First-principles data

Q: What does WC give for a sheet of TaMoTe2Se2 (remark: doubtful: it includes the strain energy of another functional's geometry)?
A: The mixing enthalpy ΔH_mix with respect to TaMoTe4 and TaMoSe4 in the same 2D structure is 1.871 meV/atom.